DFT results

formula; symmetry; method; remark; lowest photon energy with direct absorption coefficient α_dir ≥ 1 μm⁻¹ [eV]; theoretical energy difference ΔE (absorption onset minus band gap) [eV]; lowest photon energy with direct absorption coefficient α_dir ≥ 10 μm⁻¹ [eV]; α_dir(589 nm) [per μm]; ideal solar cell efficiency η (thickness L = 0.5 μm, direct absorption) [%]
C10H21ClCuN3Si; P-1; r2SCAN+rVV10 shifted to the HSE06 gap; -; 5.11; 0.07; 5.48; 0.00; 0.0
DyHBr2; R3m; r2SCAN+rVV10 shifted to the HSE06 gap; 4f levels left out; 4.76; 0.12; 4.92; 0.00; 0.0